{"formula": "an isolated pair of neutral La and Pb atoms", "case": "lowest electronic state found, relative to the separate atoms", "xc": "scalar-relativistic LDA", "remark": "not checked against measurements", "pair interaction energy at an interatomic distance of 0.4 Å [eV]": 9588.0, "pair interaction energy at an interatomic distance of 0.45 Å [eV]": 6745.1, "pair interaction energy at an interatomic distance of 0.5 Å [eV]": 4896.1, "pair interaction energy at an interatomic distance of 0.6 Å [eV]": 2691.0, "pair interaction energy at an interatomic distance of 0.7 Å [eV]": 1555.8, "pair interaction energy at an interatomic distance of 0.8 Å [eV]": 948.4}
{"formula": "free pair of neutral rhenium and thallium atoms", "case": "lowest electronic state found, relative to the separate atoms", "xc": "scalar-relativistic LDA", "remark": "not checked against measurements", "pair interaction energy at an interatomic distance of 0.45 Å [eV]": 7953.8, "pair interaction energy at an interatomic distance of 0.5 Å [eV]": 5525.0, "pair interaction energy at an interatomic distance of 0.6 Å [eV]": 2845.5, "pair interaction energy at an interatomic distance of 0.7 Å [eV]": 1581.5, "pair interaction energy at an interatomic distance of 0.8 Å [eV]": 917.9, "pair interaction energy at an interatomic distance of 0.9 Å [eV]": 551.0}